Simulation summary

A vacant Ga site at the Ga-core 90° Shockley partial dislocation in GaAs [F-43m] (Burgers vector 1/6⟨112⟩, line along ⟨110⟩, glide plane (111), core structure: glide set, with the double-period reconstruction, one defect per 16.0 Å of line) was studied in HSE06 on r2SCAN geometries (remark: the same calculation in r2SCAN missed its lab check in Si; includes the potential of a charged line, which depends on the cell), where its defect–dislocation binding energy at EF = EV + 0.45 eV, positive for attraction equals 2.63 eV and its defect–dislocation binding energy at EF = EV + 1.19 eV, positive for attraction equals 0.59 eV. Within detailed balance with unit sticking on r2SCAN+rVV10//rev-vdW-DF2, SiF4 adsorbed on the Mo(111) surface (remark: the same calculation in rev-vdW-DF2 missed its lab check on binding energies) is found to have a lg(k_des/s⁻¹) at T = 200 °C of 10.1, a lg(k_des/s⁻¹) at T = 300 °C of 10.8 and a lg(k_des/s⁻¹) at T = 400 °C of 11.2. the dissociation step *SiH2(CH3)2 → *SiH2CH3 + *CH3 on the (0001) facet of Ru was studied in rev-vdW-DF2 (remark: this method missed its lab check; it probably has a faster way to split; only an estimate, as no saddle converged; a reactant or product has no intact minimum), where its transition-state energy relative to the gas-phase reactant equals -2.11 eV. Within rev-vdW-DF2, a 4-atom ruthenium nucleus on the clean α-Al2O3(0001) surface (adsorption only, no surface reaction) (remark: the same calculation in r2SCAN+rVV10 missed its lab check; the flat form isn't level) is found to have an energy of the heaped or upright form less the flat-lying form of 0.98 eV.